crystal & symmetry & functional & result \\
\hline
CrRh9Ir2 & P4/mmm & DFT-r2SCAN & energy of formation -0.05 eV per atom \\
C13H9AlBCl6N & P-1 & r2SCAN+rVV10 shifted to the HSE06 gap & refractive index at 589 nm (at 50° from b) 1.63; refractive index at 589 nm (at 35° from c) 1.98; refractive index at 589 nm (at 37° from a) 2.23 \\
NaPuVBr6 & P-31c & r2SCAN+U+rVV10 & volume 30.2 Å³ per atom \\
Ga2Se2S & Cc & DFT-r2SCAN & gap slope with pressure 34.0 meV/GPa; calculated gap slope with log volume -1.09 eV; calculated least direct gap slope with log volume -0.96 eV; hydrostatic bulk modulus 31.9 GPa \\
Sc2Cu3Zn & P63/mmc & DFT-r2SCAN & reflectance (450 nm) 50 %; reflectance (550 nm) 59 %; reflectance (633 nm) 56 %; reflectance (650 nm) 57 % \\
Y4SnTe3 & I4/mmm & r2SCAN+rVV10 & elastic constant (C11) 169 GPa; elastic constant (C12) 16.0 GPa; elastic constant (C13) 16.3 GPa; elastic constant (C33) 150 GPa; elastic constant (C44) 22.5 GPa; elastic constant (C66) 23.5 GPa \\
C12H8Br2CoN4 & Pnnm & r2SCAN+rVV10 & nearest neighbours (C–H) 1.08 Å; nearest neighbours (C–N) 1.16 Å; nearest neighbours (C–C) 1.38 Å; nearest neighbours (Co–N) 2.12 Å; nearest neighbours (Co–Br) 2.60 Å \\
C10H14O5 & P-1 & DFT-HSE06 & calculated band gap 4.53 eV \\